Computed values

According to PET-OMAD-S (machine-learned potential), AlZnAuSc [No. 216] has an aggregate compressional wave velocity VP of 4.109 km s⁻¹, a transverse elastic wave velocity in the polycrystal of 1.837 km s⁻¹ and a θD from elastic constants of 242.1 K.